First-principles data

At the r²SCAN+rVV10 level, ScMoN2 (R-3m) shows a DOS near E_F (about ±0.2 eV) of 0.354 states/eV per atom and an average Fermi velocity of 5.395 10⁵ m/s.
According to r2SCAN, In5N2Sb3 (Imm2) (uniaxial [010] strain of +1.6%) has a DOS near E_F (about ±0.2 eV) of 0.244 states/eV per atom, an energy difference ΔE with respect to the unstrained lattice of 1.606 meV/atom and a σ (uniaxial, tension positive) of 1.486 GPa.
At the WC level, Mg2CoSn (P63/mmc) shows a DOS near E_F (about ±0.2 eV) of 0.583 states/eV per atom.
At the AM05 level, Y5LiIn4 (P4/mmm) shows a DOS near E_F (about ±0.2 eV) of 0.743 states/eV per atom.
At the HSE06 level, Sc2RuPd (Fm-3m) shows a DOS near E_F (about ±0.2 eV) of 0.241 states/eV per atom and an average Fermi velocity of 6.668 10⁵ m/s.
According to r²SCAN-L, α-molybdenum diboride (P6/mmm) ((11-20) biaxial strain, ε = -3%) has a DOS near E_F (about ±0.2 eV) of 0.478 states/eV per atom, an average Fermi velocity of 6.578 10⁵ m/s, an energy difference ΔE with respect to the unstrained lattice of 33.51 meV/atom and a mean in-plane stress σ_∥ (positive = tensile) of -20.50 GPa.
According to SOGGA, ZrCu2Sn (P63/mmc) (-3.6% biaxial strain in the (0001) plane, other dimensions held) has a DOS near E_F (about ±0.2 eV) of 0.212 states/eV per atom, an energy difference ΔE with respect to the unstrained lattice of 52.95 meV/atom and a mean in-plane stress σ_∥ (positive = tensile) of -15.51 GPa.
According to WC, Fe2Pt7 (P-31m) (uniaxial [0001] strain of +1%) has a DOS near E_F (about ±0.2 eV) of 0.899 states/eV per atom, a near-E_F spin polarization of -23.05 % and a largest on-site spin moment of 3.189 μ_B.
According to r²SCAN+D3(BJ), Sb3Te4 (R-3m) (remark: doubtful) has a DOS near E_F (about ±0.2 eV) of 0.465 states/eV per atom.
According to LDA, ScPt6Ag (P4/mmm) (-0.8% biaxial strain in the (001) plane) has a DOS near E_F (about ±0.2 eV) of 0.936 states/eV per atom, an energy difference ΔE with respect to the unstrained lattice of 1.843 meV/atom and a mean in-plane stress σ_∥ (positive = tensile) of -2.486 GPa.
At the HSE06 level, NaCl-type scandium monoselenide ((111) biaxial strain, ε = -3%) shows a DOS near E_F (about ±0.2 eV) of 0.418 states/eV per atom, an average Fermi velocity of 8.676 10⁵ m/s, an energy difference ΔE with respect to the unstrained lattice of 13.04 meV/atom and a mean in-plane stress σ_∥ (positive = tensile) of -3.031 GPa.
According to BEEF-vdW, Ru5Pt4Mn (P4/mmm) (remark: not the ground state; doubtful) has a DOS near E_F (about ±0.2 eV) of 1.341 states/eV per atom.
At the OFR2 level, ZrTi2Si2 (P4/mbm) (uniaxial [001] strain of -1%) shows a DOS near E_F (about ±0.2 eV) of 0.779 states/eV per atom.
At the LDA level, CdIrSn2 (Cmcm) shows a DOS near E_F (about ±0.2 eV) of 0.366 states/eV per atom.
At the r2SCAN level, Co6Ag (C2/m) shows a DOS near E_F (about ±0.2 eV) of 0.732 states/eV per atom, a near-E_F spin polarization of -64.57 % and a largest on-site spin moment of 1.940 μ_B.
At the MS-B86bl level, Gd2AgZn (P4/mmm) ((001) biaxial strain, ε = -2%) shows a DOS near E_F (about ±0.2 eV) of 0.753 states/eV per atom, an average Fermi velocity of 3.441 10⁵ m/s, a near-E_F spin polarization of 19.34 % and a largest on-site spin moment of 7.030 μ_B.
According to r2SCAN, CaFeSi2 (Cmcm) (pressurized to 5 GPa) has a DOS near E_F (about ±0.2 eV) of 0.601 states/eV per atom and a largest on-site spin moment of 1.614 μ_B.
At the PBEsol level, Ti2Ag (I4/mmm) shows a DOS near E_F (about ±0.2 eV) of 0.728 states/eV per atom and an average Fermi velocity of 3.214 10⁵ m/s.
At the HSE06 level, Ag2In2GaSn3 (C222) (remark: doubtful: it relaxed to a cell whose proportions differ from the given one's by over 8%) shows a DOS near E_F (about ±0.2 eV) of 0.343 states/eV per atom.
At the r2SCAN level, V2Si (I4/mcm) shows a DOS near E_F (about ±0.2 eV) of 1.017 states/eV per atom.
According to PBEsol, A15 Mo3Ga (Pm-3n) has a DOS near E_F (about ±0.2 eV) of 0.455 states/eV per atom.
According to AM05, Ag5Al4 (P-1) has a DOS near E_F (about ±0.2 eV) of 0.212 states/eV per atom.
According to LDA+U, CsKUBr6 (F-43m) (remark: doubtful) has a DOS near E_F (about ±0.2 eV) of 0.909 states/eV per atom and a near-E_F spin polarization of 100 %.
According to r2SCAN, RhGa2 (Fm-3m) (at the lattice parameters of RhSn2) has a DOS near E_F (about ±0.2 eV) of 0.632 states/eV per atom, an average Fermi velocity of 6.781 10⁵ m/s, a G_Hill of 17.04 GPa, an E_VRH of 39.43 GPa, a second-order elastic constant C11 of 37.14 GPa and a second-order elastic constant C12 of 10.16 GPa.